Calculated properties

## Sr₃Rh₄Ga₄ in I4̄3m, no. 217
DFT (r2SCAN) results
shear modulus: 37 GPa
Young's modulus: 97 GPa